Simulation summary

hybrid DFT (HSE06) predicts that monoclinic Cu₂TiO₃ [P2₁/m] has a calculated energy gap of 2.28 eV.
r2SCAN+rVV10 predicts that hexagonal CsHg₂Zn₂Sb₃ [P6₃/mmc] has an average volume per atom of 30.9 Å3/atom.